Simulation summary

According to PET-OMat-S (machine-learned potential), strontium replacing yttrium (12-fold site) in InCuY$_4$ in P2$_1$/m (1 in 16) has an energy of substitution of 0.43 eV. At the HSEsol level, a (001) film of NiWSi (about 10 Å thick (on the ordered crystal's own axes), with Co for the outermost W) shows a net magnetization of 0.28 μB per atom. At the DFT-r2SCAN level, ordered Mg$_{0.25}$Cd$_{0.25}$Zn$_{0.5}$Se in I$\bar{4}$2m shows an a of 5.825 Å and a lattice parameter c of 11.81 Å. At the DFT-r2SCAN level, the (010) surface of NiV2Se4 in C2/m (6.7 Å film) shows a vacuum work function of 5.09 eV. According to BLYP, Rh$_7$Ru in Fm$\bar{3}$m has a near-Fermi-level density of states (DOS, window half-width ≈ 0.4 eV) of 1.349 states/eV per atom. According to PET-MAD-S 1.6 (machine-learned potential), a neutral vacancy on the scandium sublattice (site 3 of 5) in ordered Sc$_3$Ga$_{0.25}$Al$_{0.75}$ in P4/mmm (32-atom cell, from the pure elements) has an E$_{form}$ of 1.71 eV. According to PET-MAD-S 1.6 (machine-learned potential), potassium replacing strontium in Ca$_5$Sr$_2$Ba$_5$ in C2/m (1 in 6) has an energy of substitution of 0.48 eV. At the SevenNet-l3i5+D3(BJ) (machine-learned potential) level, a neutral gallium antisite on the indium site (next to 1 Ga, 2 Se and 1 Te) in a sheet of Ga$_4$In$_2$Te$_5$Se (36-atom cell, from the pure elements) shows an E$_{form}$ of -0.16 eV.